formula & symmetry & method & remark & result & lab value \\
\hline
RhTiF6 & P-1 & r2SCAN+U and HSE06 & - & electronic permittivity 3.00; ionic permittivity 4.06; refractive index 1.73; birefringence 0.070; reflectance below the gap 0.072; electronic polarisability 10.1 Å³ per formula unit & - \\
Sr$_4$Se$_3$S & R$\bar{3}$m, No. 166 & r2SCAN and r2SCAN+rVV10 & - & electronic permittivity 4.62; ionic permittivity 5.56; refractive index 2.15; birefringence 0.003; reflectance below the gap 0.133; electronic polarisability 30.9 Å³ per formula unit & - \\
CsCr5Se8 & C2/m & HSE06 hybrid DFT & - & electronic permittivity 9.82; refractive index 3.13; birefringence 0.418; reflectance below the gap 0.267; electronic polarisability 55.9 Å³ per formula unit & - \\
Ba2Al6O11 & Pnnm & r2SCAN meta-GGA & - & electronic permittivity 3.01; ionic permittivity 7.05; refractive index 1.73; birefringence 0.023; reflectance below the gap 0.072; electronic polarisability 22.8 Å³ per formula unit & - \\
AgNb$_2$O$_6$ & P2$_1$/c, No. 14 & HSE06 hybrid DFT & - & electronic permittivity 6.59; refractive index 2.57; birefringence 0.334; reflectance below the gap 0.193; electronic polarisability 17.4 Å³ per formula unit & - \\
CaY$_2$S$_4$ & Pnma, No. 62 & r2SCAN meta-GGA & - & electronic permittivity 5.54; ionic permittivity 9.18; refractive index 2.35; birefringence 0.101; reflectance below the gap 0.163; electronic polarisability 23.9 Å³ per formula unit & - \\
Li$_3$RuO$_4$ & P2/c, No. 13 & r2SCAN and HSE06 & - & electronic permittivity 4.75; ionic permittivity 14.9; refractive index 2.18; birefringence 0.365; reflectance below the gap 0.138; electronic polarisability 9.41 Å³ per formula unit & - \\
Ag$_2$IrF$_6$ & C2/m, No. 12 & PBEsol+U & has imaginary modes & electronic permittivity 4.69; refractive index 2.16; birefringence 0.193; reflectance below the gap 0.135; electronic polarisability 17.3 Å³ per formula unit; highest polar longitudinal frequency 584 cm-1 & - \\
NiTi$_2$O$_5$ & Cmcm, No. 63 & HSE06 hybrid DFT & - & electronic permittivity 4.81; refractive index 2.19; birefringence 0.105; reflectance below the gap 0.140; electronic polarisability 12.1 Å³ per formula unit & - \\
Ba$_5$Os$_3$O$_{15}$Cl & P6$_3$cm, No. 185 & HSE06 hybrid DFT & - & electronic permittivity 3.59; refractive index 1.89; birefringence 0.056; reflectance below the gap 0.096; electronic polarisability 45.1 Å³ per formula unit & - \\
HgAsP & R3m & HSE06 hybrid DFT & - & electronic permittivity 13.3; refractive index 3.64; birefringence 0.627; reflectance below the gap 0.324; electronic polarisability 14.3 Å³ per formula unit & - \\
zinc tungsten oxide (ZnWO$_4$) & C2/c, No. 15 & r2SCAN and r2SCAN+rVV10 & - & electronic permittivity 4.29; ionic permittivity 9.18; refractive index 2.07; birefringence 0.321; reflectance below the gap 0.122; electronic polarisability 8.82 Å³ per formula unit & ZnWO4 (P2/c): refractive index = 2.19 (single crystal, at 633 nm) \\
BeGeP2 & I-42d & r2SCAN meta-GGA & - & electronic permittivity 9.57; ionic permittivity 1.16; refractive index 3.09; birefringence 0.008; reflectance below the gap 0.261; electronic polarisability 12.4 Å³ per formula unit & - \\
paraelectric lithium metatantalate & - & HSE06 hybrid DFT & - & electronic permittivity 4.54; refractive index 2.13; birefringence 0.071; reflectance below the gap 0.130; electronic polarisability 6.85 Å³ per formula unit & LiTaO3 (R3c): electronic permittivity = 4.53 (single crystal, along c, 300 K, infrared reflectivity fit), refractive index = 2.18 (at 633 nm, zero field), size of the birefringence = 0.002 (stoichiometric composition) \\
Ba$_2$HfTe$_2$S$_2$ & I4/mmm, No. 139 & HSE06 hybrid DFT & - & electronic permittivity 7.32; refractive index 2.71; birefringence 0.038; reflectance below the gap 0.212; electronic polarisability 35.1 Å³ per formula unit & - \\
Sr$_2$FeRuO$_6$ & C2/m, No. 12 & HSE06 hybrid DFT & - & electronic permittivity 6.28; refractive index 2.51; birefringence 0.008; reflectance below the gap 0.185; electronic polarisability 18.4 Å³ per formula unit & - \\
pyrite-type CdSe$_2$ & Pa$\bar{3}$, No. 205 & r2SCAN and r2SCAN+rVV10 & - & electronic permittivity 8.88; ionic permittivity 6.60; refractive index 2.98; birefringence 0.000; reflectance below the gap 0.248; electronic polarisability 12.6 Å³ per formula unit & - \\
La5Ta2O12 & C2/m & HSE06 hybrid DFT & - & electronic permittivity 4.51; refractive index 2.12; birefringence 0.429; reflectance below the gap 0.130; electronic polarisability 38.3 Å³ per formula unit & - \\
Ba$_2$Zn$_7$F$_{18}$ & P$\bar{1}$, No. 2 & HSE06 hybrid DFT & - & electronic permittivity 2.34; refractive index 1.53; birefringence 0.015; reflectance below the gap 0.044; electronic polarisability 25.1 Å³ per formula unit & - \\
ZnAl4S7 & Pmn21 & HSE06 hybrid DFT & - & electronic permittivity 4.01; refractive index 2.00; birefringence 0.080; reflectance below the gap 0.112; electronic polarisability 34.6 Å³ per formula unit & - \\
Sr3Ga2O6 & I4/mmm & HSE06 hybrid DFT & - & electronic permittivity 3.57; refractive index 1.89; birefringence 0.062; reflectance below the gap 0.095; electronic polarisability 16.5 Å³ per formula unit & - \\
trirhenium nonabromide (ReBr$_3$) & R$\bar{3}$m, No. 166 & r2SCAN and r2SCAN+rVV10 & - & electronic permittivity 4.97; ionic permittivity 0.59; refractive index 2.23; birefringence 0.174; reflectance below the gap 0.145; electronic polarisability 16.2 Å³ per formula unit & - \\
NaScS$_2$ & R$\bar{3}$m, No. 166 & HSE06 hybrid DFT & - & electronic permittivity 5.13; refractive index 2.27; birefringence 0.340; reflectance below the gap 0.150; electronic polarisability 11.1 Å³ per formula unit & - \\
Ca2NiWO6 & P21/c & r2SCAN+U and HSE06 & - & electronic permittivity 4.40; ionic permittivity 14.0; refractive index 2.10; birefringence 0.022; reflectance below the gap 0.125; electronic polarisability 14.6 Å³ per formula unit & - \\